DD-r²SCANH with spin-orbit coupling run on Sr2OCl2 [Ibam] finished: calculated energy gap = 6.67 eV